Computed values

Crystal  Space group  Case  Functional  Remark  Result  expt.
WSi2  Immm  under -0.5% of biaxial strain in the (100) plane  DFT-r2SCAN  -  density of states N(E) averaged over approximately EF ± 0.4 eV 0.095 states/eV per atom  -
rock-salt NaF  Fm-3m  (001) surface, 11.3 Å film  DFT (LDA)  -  ionization potential (IP) 7.2 eV  -
TaMo3S6Se2  Pm  -  SCAN  doubtful: the average over energy may be far from the value at the Fermi level itself, and can even change the other way  density of states N(E) averaged over approximately EF ± 0.4 eV 0.242 states/eV per atom  -
MgZn3O4  P3m1  N substituting for O (site 1 of 4), 1 in 16  DFT-PBE  -  length of lattice vector a 3.284 Å; unit-cell parameter c 10.54 Å; ⟨dNN⟩ (dopant site, 4-fold coordination) 1.985 Å; change in average atomic volume 0.114 %  -
SiO2  C2  neutral point defect V_O (site 1 of 5), 24-atom cell  HSE06@PBE  -  calculated widest band gap in the vicinity of the Fermi level 6.165 eV; calculated E_LUMO − E_HOMO 6.165 eV  undoped SiO2 (phase not stated): band gap 9.0 eV (indirect)
La5Sn3Cl  P6_3/mcm  -  WC  -  density of states N(E) averaged over approximately EF ± 0.4 eV 0.810 states/eV per atom  -
4H-C  -  (0001) face, 12.4 Å film, hydrogen-capped  MACE-MPA-0 (machine-learned potential)  -  surface energy referenced to the bulk and molecular H2 -1.820 J m⁻²  -
Pb2Si3Ge5  Imm2  -  DFT (LDA)  -  formation enthalpy 0.1 eV per atom  -